Calculated properties

Q: What does LAK on r²SCAN geometries give for an O atom (bonded to 1 Ga and 3 Zn; 2.45 Å from the defect) at interstitial H (charge -1; as H on metal; nearest metals Zn at 1.7 Å, Zn at 1.8 Å, In at 2.2 Å, Zn at 2.5 Å and In at 3.2 Å) in non-crystalline InGaZnO4 (remark: such values missed their lab check; a learned potential made the glass; usually not the lowest form at this charge)?
A: The ¹⁷O QCC (C_Q) is -1.74 MHz.

Task: estimate the HSE06 on r²SCAN geometries result for an O atom (bonded to 3 In and 1 Ga at 2.00 to 2.39 Å) in amorphous 10:1:1 indium-gallium-zinc oxide (non-defective cell, melt-quench realization 1) (remark: such values missed their lab check; a learned potential made the glass).
Answer: ¹⁷O QCC (C_Q) -1.69 MHz

Task: estimate the LAK on r²SCAN geometries result for an O atom (bonded to 1 Ga and 2 Zn; 3.51 Å from the defect) at interstitial H (charge -1; as a hydroxyl; nearest metals Zn at 2.5 Å, Zn at 2.5 Å, Zn at 2.6 Å, Ga at 2.7 Å and In at 2.8 Å) in amorphous In-Ga-Zn oxide (In:Ga:Zn = 1:1:2) (remark: such values missed their lab check; a learned potential made the glass; metals trap two of the electrons, and in HSE06 such forms are almost never as stable as charge +1; includes a lasting rearrangement of the glass).
Answer: ¹⁷O QCC (C_Q) 4.22 MHz

Q: What does LAK on r²SCAN geometries give for an O atom (bonded to 2 In, 1 Ga and 1 Zn; 3.53 Å from the defect) at an O vacancy holding one H (charge -1; as H on metal; the missing O was bonded to 2 In and 2 Ga; nearest metals Ga at 2.0 Å, In at 2.1 Å, In at 2.2 Å, Ga at 2.2 Å and In at 3.5 Å) in amorphous In-Ga-Zn oxide (In:Ga:Zn = 3:2:1) (remark: such values missed their lab check; a learned potential made the glass; metals trap two of the electrons, and in HSE06 such forms are almost never as stable as charge +1; the sign means little, as η is near 1)?
A: The ¹⁷O QCC (C_Q) is 2.14 MHz.

Q: What does LAK on r²SCAN geometries give for an O atom (bonded to 4 Zn at 1.91 to 2.15 Å) in amorphous 4:2:3 indium-gallium-zinc oxide (non-defective cell, melt-quench realization 5) (remark: such values missed their lab check; a learned potential made the glass; the sign means little, as η is near 1)?
A: The ¹⁷O QCC (C_Q) is -2.22 MHz.

Task: estimate the LAK on r²SCAN geometries result for an O atom (bonded to 1 In and 2 Ga; 3.39 Å from the defect) at interstitial H (charge +1; as a hydroxyl; nearest metals Ga at 2.4 Å, In at 2.7 Å, In at 2.8 Å, Ga at 3.1 Å and Ga at 3.3 Å) in In-Ga-O in the amorphous phase (In:Ga at. ratio 1:1) (remark: such values missed their lab check; a learned potential made the glass).
Answer: ¹⁷O QCC (C_Q) 6.11 MHz

Q: What does LAK on r²SCAN geometries give for an O atom (bonded to 3 In and 1 Ga; 3.51 Å from the defect) at interstitial H (charge -1; as H on metal; nearest metals In at 1.8 Å, In at 2.0 Å, Ga at 2.8 Å, In at 3.0 Å and Ga at 3.7 Å) in In-Ga-O in the amorphous phase (In:Ga at. ratio 3:1) (remark: such values missed their lab check; a learned potential made the glass; usually not the lowest form at this charge)?
A: The ¹⁷O QCC (C_Q) is 1.83 MHz.

Q: What does r²SCAN give for an O atom (bonded to 1 Ga and 2 Zn; to 2 Ga and 2 Zn without the defect; 3.97 Å from the defect) at an O vacancy (charge +2; the missing O was bonded to 1 Ga and 3 Zn; nearest metals Zn at 2.1 Å, Zn at 2.4 Å, Ga at 2.5 Å, Ga at 2.9 Å and Zn at 3.2 Å) in amorphous 1:3:6 indium-gallium-zinc oxide (remark: such values missed their lab check; a learned potential made the glass; the structure isn't a minimum in HSE06; includes a lasting rearrangement of the glass)?
A: The ¹⁷O QCC (C_Q) is 4.11 MHz and the EFG asymmetry parameter η is 0.66.

Q: What does r²SCAN give for an O atom (bonded to 2 In and 1 Ga; to 2 In, 1 Ga and 1 Zn without the defect; 3.91 Å from the defect) at interstitial H (charge +1; as a hydroxyl; nearest metals Zn at 2.4 Å, In at 2.6 Å, Zn at 2.6 Å, Ga at 2.7 Å and In at 2.8 Å) in amorphous 2:1:1 indium-gallium-zinc oxide (remark: such values missed their lab check; a learned potential made the glass; includes a lasting rearrangement of the glass)?
A: The ¹⁷O QCC (C_Q) is 4.04 MHz and the EFG asymmetry parameter η is 0.70.

Task: estimate the HSE06 on r²SCAN geometries result for an O atom (bonded to 2 In and 1 Ga at 1.93 to 2.22 Å) in amorphous 5:1:3 indium-gallium-zinc oxide (non-defective cell, melt-quench realization 3) (remark: such values missed their lab check; a learned potential made the glass).
Answer: ¹⁷O QCC (C_Q) -3.50 MHz

Q: What does HSE06 on r²SCAN geometries give for an O atom (of a hydroxyl; neighbours Ga at 1.93 Å (which has 5 O), Ga at 1.96 Å (5 O); H at 0.981 Å; 0.98 Å from the defect) at interstitial H (charge -1; as a hydroxyl; nearest metals Ga at 2.4 Å, Ga at 2.5 Å, Ga at 2.5 Å, Ga at 2.6 Å and Ga at 2.7 Å) in non-crystalline Ga2O3 (remark: such values missed their lab check; a learned potential made the glass; metals trap two of the electrons, and in HSE06 such forms are almost never as stable as charge +1; includes a lasting rearrangement of the glass)?
A: The ¹⁷O QCC (C_Q) is 4.66 MHz and the EFG asymmetry parameter η is 0.58.